Calculated properties

Formula; Theory; Thermodynamic threshold energy at 0 K [eV]
the gas-phase dissociative ionization e⁻ + CBr3I → CBr3⁺ + I + 2 e⁻; PBE0-D3(BJ)//ωB97X-D3(BJ); 9.38